Calculated properties

compound, space group, system, theory, result
pseudobrookite Sc2TiO5, -, temperature: 300, r2SCAN, "κL,c(300 K) from DFT (r2SCAN) + phonon BTE 9.54 W/(m K)"
CdZnGa3As3S2, "Cm, No. 8", -, HSEsol, theoretical electronic band gap 1.51 eV
Mg5Ga6O14, P-1, -, r2SCAN, bulk modulus 179 GPa
La2ZnO2, I4/mmm, -, r2SCAN with the coupling to phonons, "r2SCAN electronic specific heat coefficient γ, including any spin-orbit correction 9.76 mJ/(mol K²)"
RbAlO2, "Pbca, No. 61", -, r2SCAN, E_form -2.79 eV per atom
Mg2Zn2GeSi2As6S, "P1, No. 1", -, r2SCANh, magnetization M 0.00 μB/atom
NiAlSi, P4/nmm, "(100) surface, no spin", r2SCAN, work function φ 4.73 eV
Sc2TiN3, Immm, -, r2SCAN, E_form -2.09 eV per atom
Zn2Sn3O8, "C2/m, No. 12", -, r2SCAN, magnetization M 0.00 μB/atom
Zn2HfTiN4 (010) surface, "Pmn21, No. 31", -, r2SCAN, VBM depth below vacuum 5.76 eV
Na4Cu6O5, "P31c, No. 159", -, r2SCAN+U, bulk modulus 38 GPa
Nb17V6Tc8O16, "I4/mmm, No. 139", -, "Meep, on r2SCAN", polarization extinction ratio (PER) of the wire grid at 365 nm 36.0 dB; TM transmittance of the wire-grid polarizer at 365 nm 66 %